DFT results

| Crystal | System | Functional | Quadrupolar coupling constant C<sub>Q</sub> for nitrogen-14 [MHz] | Site spin magnetisation (Voronoi-cell integration) [electrons] |
|---|---|---|---|---|
| monoclinic Ga<sub>2</sub>O<sub>3</sub> | F–N defect pair (F<sub>O</sub>–N<sub>O</sub>), charge +1, spin 1/2, on the O site with 3 Ga at a mean 1.91 Å and the O site with 3 Ga at a mean 1.87 Å, about C1 symmetry, nucleus: N with 3 Ga at 1.89 to 1.93 Å, part of the defect and with the most spin | r2SCAN on HSE06 geometries | 3.94 | 0.870 |